DFT results

CoCu2O4 (P-1, No. 2) | DFT-r2SCAN | ΔE_f: -0.90 eV per atom
As2BaCd2O8 (R-3, No. 148) | DFT-r2SCAN | ΔE_f: -1.79 eV per atom
Cs2HfI6 (Fm-3m) | DFT-HSE06 | calculated band gap: 3.03 eV
BCr2EuSi2 (P4/mmm, No. 123) | DFT-PBE | largest site-resolved magnetic moment: 6.45 μ_B | magnetization: 0.78 T | magnitude of the spin polarisation of the Fermi-level density of states: 16 %